TASK gives V_O near the interface of amorphous HfO2 deposited on monolayer WSe2 (at a depth of 5.0 Å in amorphous HfO2 from interface 2, 3-fold coordinated by Hf) (remark: one site in one model; one charge is only metastable; the same calculation in HSE06 missed its lab check) a thermodynamic charge transition level ε(+1/0) relative to the valence band maximum of monolayer WSe2 of 1.86 eV.